Computed values

According to PBE0-D4//rev-vdW-DF2, the sublimation 1/2 In2(CH2SiMe3)4(dmae)2(s) → InC12H32NOSi2(g) (CH2SiMe3 has SMILES C[Si](C)(C)[CH2-]) (molecular crystal, SG C2/c, 2 f.u./primitive cell) (remark: the same calculation in rev-vdW-DF2 missed its lab check on differences between like compounds) has a vibrationless sublimation energy Δ_subE at 0 K of 146.5 kJ mol⁻¹ and an enthalpy of sublimation at 298 K, estimated as the static sublimation energy minus 2RT of 141.6 kJ mol⁻¹.
At the rev-vdW-DF2 level, solid C9H19BN2 (SMILES [BH3-]c1n(C(C)C)cc[n+]1C(C)C) (molecular crystal, SG P21/c, 4 f.u./primitive cell) (remark: this method missed its lab check on differences between like compounds; this functional's sublimation energies depend on the pseudopotentials) shows a vibrationless sublimation energy Δ_subE at 0 K of 115.8 kJ mol⁻¹, a sublimation enthalpy ΔH_sub at 298 K of 109.4 kJ mol⁻¹, an E(unrelaxed isolated molecule) − E(crystal per molecule) of 118.6 kJ mol⁻¹ and an energy change on relaxing an isolated molecule from its crystal geometry of -2.9 kJ mol⁻¹.
According to r²SCAN+rVV10//rev-vdW-DF2, solid Ga(thd)3 (molecular lattice, sp. gr. C2/c, primitive-cell Z = 4, hypothetical packing borrowed from the Sc congener, ordered version of a disordered structure) (remark: the same calculation in rev-vdW-DF2 missed its lab check on differences between like compounds) has a vibrationless sublimation energy Δ_subE at 0 K of 155.8 kJ mol⁻¹ and an enthalpy of sublimation at 298 K, estimated as the static sublimation energy minus 2RT of 150.8 kJ mol⁻¹.
At the rev-vdW-DF2 level, the sublimation Ti2(C7H12N3)4(NtBu)2(s) → Ti2(C7H12N3)4(NtBu)2(g) (C7H12N3 has SMILES C1CN=C2[N-]CCCN2C1) (molecular crystal, space group 61 (Pbca), unit cell of 4 formula units) (remark: this method missed its lab check on differences between like compounds; this functional's sublimation energies depend on the pseudopotentials) shows a vibrationless sublimation energy Δ_subE at 0 K of 224.4 kJ mol⁻¹, an enthalpy of sublimation at 298 K, estimated as the static sublimation energy minus 2RT of 219.5 kJ mol⁻¹, an E(unrelaxed isolated molecule) − E(crystal per molecule) of 232.3 kJ mol⁻¹ and an energy change on relaxing an isolated molecule from its crystal geometry of -7.8 kJ mol⁻¹.
According to PBE0-D4//rev-vdW-DF2, solid Mn(hfac)2(C3H6O)2 (C3H6O has SMILES CC(C)=O) (molecular crystal, space group Cc, an ordered model of a disordered crystal) (remark: the same calculation in rev-vdW-DF2 missed its lab check on differences between like compounds) has a vibrationless sublimation energy Δ_subE at 0 K of 136.1 kJ mol⁻¹, a sublimation enthalpy ΔH_sub at 298 K of 130.2 kJ mol⁻¹ and a D4 dispersion correction to the static sublimation energy of 128.2 kJ mol⁻¹.
At the r²SCAN+rVV10//rev-vdW-DF2 level, solid Fe(C7H7O2)(C5H5) (C7H7O2 has SMILES COC([O-])=C1C=CC=C1) (molecular crystal, SG P21/c, 8 f.u./primitive cell) (remark: the same calculation in rev-vdW-DF2 missed its lab check on differences between like compounds) shows a vibrationless sublimation energy Δ_subE at 0 K of 109.6 kJ mol⁻¹ and an enthalpy of sublimation at 298 K, estimated as the static sublimation energy minus 2RT of 104.6 kJ mol⁻¹.
At the r²SCAN-D4//rev-vdW-DF2 level, solid Hf(C5H9N2)4 (C5H9N2 has SMILES CC(=N)C=C(C)[NH-]) (molecular crystal, sp. gr. P21/c, Z(primitive) = 8, assumed isotypic with the Zr analogue) (remark: the same calculation in rev-vdW-DF2 missed its lab check on differences between like compounds) shows a vibrationless sublimation energy Δ_subE at 0 K of 154.7 kJ mol⁻¹, an enthalpy of sublimation at 298 K, estimated as the static sublimation energy minus 2RT of 149.7 kJ mol⁻¹ and a D4 dispersion correction to the static sublimation energy of 101.6 kJ mol⁻¹.
According to rev-vdW-DF2, solid Fe2(CO)6(Se2) (molecular crystal, space group P-1, 2 formula units per primitive cell) (remark: this method missed its lab check on differences between like compounds; this functional's sublimation energies depend on the pseudopotentials) has a vibrationless sublimation energy Δ_subE at 0 K of 91.0 kJ mol⁻¹, a sublimation enthalpy ΔH_sub at 298 K of 86.4 kJ mol⁻¹, an E(unrelaxed isolated molecule) − E(crystal per molecule) of 92.6 kJ mol⁻¹ and an energy change on relaxing an isolated molecule from its crystal geometry of -1.6 kJ mol⁻¹.
At the r²SCAN-D4//rev-vdW-DF2 level, the sublimation 1/2 Al2(C6H15OSi)4H2(s) → AlC12H31O2Si2(g) (C6H15OSi has SMILES CC(C)(C)[Si](C)(C)[O-]) (molecular crystal, space group Pbcn, 4 formula units per primitive cell) (remark: the same calculation in rev-vdW-DF2 missed its lab check on differences between like compounds) shows a vibrationless sublimation energy Δ_subE at 0 K of 206.3 kJ mol⁻¹ and an enthalpy of sublimation at 298 K, estimated as the static sublimation energy minus 2RT of 201.3 kJ mol⁻¹.
At the r²SCAN+rVV10//rev-vdW-DF2 level, solid Zr(C15H39N4Si3)(Me) (C15H39N4Si3 has SMILES C[Si](C)(C)[N-]CCN(CC[N-][Si](C)(C)C)CC[N-][Si](C)(C)C) (molecular crystal, space group 61 (Pbca), unit cell of 8 formula units) (remark: the same calculation in rev-vdW-DF2 missed its lab check on differences between like compounds) shows a vibrationless sublimation energy Δ_subE at 0 K of 122.9 kJ mol⁻¹ and an enthalpy of sublimation at 298 K, estimated as the static sublimation energy minus 2RT of 118.0 kJ mol⁻¹.
At the PBE0-D4//rev-vdW-DF2 level, solid Pb(C12H20P)2 (C12H20P has SMILES CC(C)(C)c1ccc(C(C)(C)C)[p-]1) (molecular crystal, space group P21/c, 8 formula units per primitive cell, an ordered model of a disordered crystal) (remark: the same calculation in rev-vdW-DF2 missed its lab check on differences between like compounds) shows a vibrationless sublimation energy Δ_subE at 0 K of 121.6 kJ mol⁻¹, an enthalpy of sublimation at 298 K, estimated as the static sublimation energy minus 2RT of 116.6 kJ mol⁻¹ and a D4 dispersion correction to the static sublimation energy of 144.6 kJ mol⁻¹.
According to r²SCAN-D4//rev-vdW-DF2, solid V(C8H11)2 (C8H11 has SMILES CC1(C)C=C[CH-]C=C1) (molecular crystal, space group P21/c, 4 formula units per primitive cell) (remark: the same calculation in rev-vdW-DF2 missed its lab check on differences between like compounds) has a vibrationless sublimation energy Δ_subE at 0 K of 81.8 kJ mol⁻¹, an enthalpy of sublimation at 298 K, estimated as the static sublimation energy minus 2RT of 76.9 kJ mol⁻¹ and a D4 dispersion correction to the static sublimation energy of 60.9 kJ mol⁻¹.
At the rev-vdW-DF2 level, solid Ru(C20H28) (C20H28 has SMILES CC(C)(C)C([c-]1cccc1)C([c-]1cccc1)C(C)(C)C) (molecular crystal, space group P21212, 2 formula units per primitive cell, an ordered model of a disordered crystal) (remark: this method missed its lab check on differences between like compounds; this functional's sublimation energies depend on the pseudopotentials) shows a vibrationless sublimation energy Δ_subE at 0 K of 121.8 kJ mol⁻¹, a sublimation enthalpy ΔH_sub at 298 K of 117.5 kJ mol⁻¹, an E(unrelaxed isolated molecule) − E(crystal per molecule) of 125.8 kJ mol⁻¹ and an energy change on relaxing an isolated molecule from its crystal geometry of -4.0 kJ mol⁻¹.
According to r²SCAN+rVV10//rev-vdW-DF2, the sublimation 2 CdI2(s) → Cd2I4(g) (layered structure, space group P3m1, 13 formula units per primitive cell) (remark: the same calculation in rev-vdW-DF2 missed its lab check on differences between like compounds) has a vibrationless sublimation energy Δ_subE at 0 K of 218.8 kJ mol⁻¹ and an enthalpy of sublimation at 298 K, estimated as the static sublimation energy minus 2RT of 213.8 kJ mol⁻¹.